Computed values

formula; case; method; remark; out-of-plane E-field in the film (negative if depolarizing) [MV/cm]
a shorted capacitor of polar (Pca21) Hf0.5Zr0.5O2 (111) between Rh(111) electrodes; 6 cation planes thick, ordered alloy, fcc Rh strained to fit the film, abrupt single-domain model, polarization counted from cubic fluorite, with 1/2 O added for each outermost cation at its top interface, polarized toward the top interface; PBEsol on r2SCAN+rVV10 geometries; not checked against measurements; 3.9